Computed values

Crystal; Space group; Theory; Bulk modulus K [GPa]; experiment
rock-salt InTe; -; r2SCAN+rVV10; 49; bulk modulus = 69.7 GPa (6-coordinate)
Nb3Ge5As; C2; r2SCAN+rVV10; 157; -
GaCrO4; C2/m; r²SCAN; 63; -
Mg2Tc3Ge; P63/mmc; PBEsol; 163; -
TaNbBC; Cmcm; r²SCAN; 288; -
Ti3CN; P3m1; r²SCAN; 187; -
Na2PdPtCuAg; P-1; r²SCAN; 84; -
Ti4InC3; P63/mmc; r²SCAN; 176; -